Calculated properties

Formula; Symmetry; Functional; Calculated widest gap near the Fermi level [eV]; Calculated gap between filled and empty levels [eV]; measured
monoclinic zinc molybdenum oxide; P2/c, no. 13; DFT-PBEsol; 2.175; 2.175; band gap = 3.22 eV (wolframite)